## ScAl$_3$O$_6$ (R3), +3.6% uniaxial strain along [0001]
GW (G0W0 from PBE) results
calculated smallest direct gap: 8.225 eV

## Zn$_2$SiO$_4$ phase II, +0.75% biaxial strain in the (001) plane
GGA-PBEsol results
calculated smallest direct gap: 2.800 eV
experiment: unstrained Zn2SiO4 (willemite, R-3): band gap 5.4 eV